Computed values

GeSi5W3 (Cm), neutral V(Si) center (site 3 of 5), 27 atoms per supercell, pure elements as reference
functional: DFT (PBE)
E_f: 2.40 eV

Al5Ni2 (P63/mmc), neutral Al(Ni) center (12-fold site), supercell of 28 atoms, under nickel-rich conditions
functional: DFT (PBEsol)
E_f: 2.69 eV

As3Ga6PSb2 (P1), neutral V(Ga) center (next to 1 As, 2 P and 1 Sb), 24 atoms per supercell, pure elements as reference
functional: DFT-LDA
remark: doubtful: it includes the strain energy of another functional's geometry
E_f: 3.15 eV

B-type O3Sc2 (C2/m), neutral V(O) center (site 4 of 5), supercell of 30 atoms, under oxygen-rich conditions
functional: DFT (PBE)
E_f: 5.96 eV

HfO8TiZr2 (I-4), neutral V(O) center (4-fold site), 24 atoms per supercell, pure elements as reference
functional: DFT (PBEsol)
E_f: 5.69 eV

Ge3SSeTe (Cm), neutral Te interstitial, under -1.5% of biaxial strain in the (11-20) plane, 24-atom cell, from the pure elements
functional: DFT (PBEsol)
remark: doubtful: it includes the strain energy of another functional's geometry
E_f: 1.61 eV

AlInNSb (P3m1), neutral V(Sb) center, 36 atoms per supercell, pure elements as reference
functional: DFT (PBE)
E_f: 0.55 eV

trigonal Se (P3221), neutral V(Se) center, 27 atoms per supercell, pure elements as reference
functional: DFT (PBEsol)
remark: doubtful
E_f: 1.21 eV